Calculated properties

| Formula | Space group | Method | Result |
|---|---|---|---|
| monoclinic Co4AcO8 | C2/m, No. 12 | r²SCAN+U shifted to the HSE06 gap | refractive index at long wavelengths 2.29; electronic permittivity 5.24; refractive index at 589 nm 2.46; birefringence at long wavelengths 0.296; birefringence at 589 nm 0.434; onset of direct absorption at 1 per μm 2.60 eV |
| monoclinic Sc2TmTl3Se6 | C2/m, No. 12 | r²SCAN+rVV10 shifted to the HSE06 gap | refractive index at long wavelengths 2.87; electronic permittivity 8.25; refractive index at 589 nm 3.23; birefringence at long wavelengths 0.145; birefringence at 589 nm 0.241; onset of direct absorption at 1 per μm 2.36 eV |
| triclinic AsI3F6 | P-1, No. 2 | r²SCAN+rVV10 shifted to the HSE06 gap | refractive index at long wavelengths 1.89; electronic permittivity 3.58; refractive index at 589 nm 2.04; birefringence at long wavelengths 0.562; birefringence at 589 nm 0.793; onset of direct absorption at 1 per μm 2.41 eV |
| tetragonal Mg2CuF6 | P42/mnm, No. 136 | r²SCAN shifted to the HSE06 gap | refractive index at long wavelengths 1.41; electronic permittivity 2.00; refractive index at 589 nm 1.42; birefringence at long wavelengths 0.002; birefringence at 589 nm 0.002; Abbe number 100 |
| Ca3C3Se | Cmmm | r²SCAN shifted to the HSE06 gap | refractive index at long wavelengths 2.41; electronic permittivity 5.80; refractive index at 589 nm 2.62; birefringence at long wavelengths 0.801; birefringence at 589 nm 0.941; onset of direct absorption at 1 per μm 1.13 eV |
| monoclinic BeZnS2 | Cm, No. 8 | r²SCAN shifted to the HSE06 gap | refractive index at long wavelengths 2.27; electronic permittivity 5.14; refractive index at 589 nm 2.34; birefringence at long wavelengths 0.029; birefringence at 589 nm 0.032; Abbe number 26 |
| orthorhombic CeBa2S4 | Pbam, No. 55 | r²SCAN+rVV10 shifted to the HSE06 gap | refractive index at long wavelengths 2.33; electronic permittivity 5.42; refractive index at 589 nm 2.55; birefringence at long wavelengths 0.076; birefringence at 589 nm 0.146; onset of direct absorption at 1 per μm 2.51 eV |
| tetragonal SnAl2Se4 | I4/m, No. 87 | r²SCAN+rVV10 shifted to the HSE06 gap | refractive index at long wavelengths 2.77; electronic permittivity 7.70; refractive index at 589 nm 2.89; birefringence at long wavelengths 0.278; birefringence at 589 nm 0.046; onset of direct absorption at 1 per μm 1.52 eV |
| orthorhombic Ag2H2P2O7 | Fddd, No. 70 | r²SCAN shifted to the HSE06 gap | refractive index at long wavelengths 1.70; electronic permittivity 2.88; refractive index at 589 nm 1.71; birefringence at long wavelengths 0.021; birefringence at 589 nm 0.022; Abbe number 59 |
| monoclinic ZrRb2Br4F2 | C2/m, No. 12 | r²SCAN+rVV10 shifted to the HSE06 gap | refractive index at long wavelengths 1.76; electronic permittivity 3.09; refractive index at 589 nm 1.80; birefringence at long wavelengths 0.148; birefringence at 589 nm 0.179; Abbe number 24 |
| trigonal Ru2PbO6 | P-31m, No. 162 | r²SCAN shifted to the HSE06 gap | refractive index at long wavelengths 3.17; electronic permittivity 10.0; refractive index at 589 nm 4.57; birefringence at long wavelengths 0.371; birefringence at 589 nm 1.388; onset of direct absorption at 1 per μm 1.64 eV |
| MnP4O12 | Pbcn | r²SCAN+U shifted to the HSE06 gap | refractive index at long wavelengths 1.75; electronic permittivity 3.05; refractive index at 589 nm 1.82; birefringence at long wavelengths 0.122; birefringence at 589 nm 0.160; Abbe number 11 |
| monoclinic Er2DyLi3S6 | C2/m, No. 12 | r²SCAN shifted to the HSE06 gap | refractive index at long wavelengths 2.32; electronic permittivity 5.39; refractive index at 589 nm 2.43; birefringence at long wavelengths 0.096; birefringence at 589 nm 0.117; Abbe number 16 |
| K3Cr3TiO8 | R-3m | r²SCAN+U shifted to the HSE06 gap | refractive index at long wavelengths 1.95; electronic permittivity 3.81; refractive index at 589 nm 2.00; birefringence at long wavelengths 0.163; birefringence at 589 nm 0.183; Abbe number 30 |
| rhombohedral Sr2CsIO6 | R3, No. 146 | r²SCAN shifted to the HSE06 gap | refractive index at long wavelengths 1.75; electronic permittivity 3.06; refractive index at 589 nm 1.77; birefringence at long wavelengths 0.014; birefringence at 589 nm 0.015; Abbe number 44 |
| tetragonal Pr4Na5Si4O16F | I-4, No. 82 | r²SCAN shifted to the HSE06 gap | refractive index at long wavelengths 1.71; electronic permittivity 2.93; refractive index at 589 nm 1.73; birefringence at long wavelengths 0.011; birefringence at 589 nm 0.011; Abbe number 56 |